formula, case, functional, remark, ionisation energy (face with the higher vacuum level) [eV], ionisation energy (face with the lower vacuum level) [eV], electron affinity (face with the higher vacuum level) [eV], electron affinity (face with the lower vacuum level) [eV], calculated band gap (counting any surface states) [eV]
a free-standing (100) film of 3 cation layers cut from monoclinic (P21/c) ZrO2, bare, r²SCAN+rVV10, not checked against measurements; the k-mesh can miss a band edge, 6.91, 5.73, 3.59, 2.41, 3.32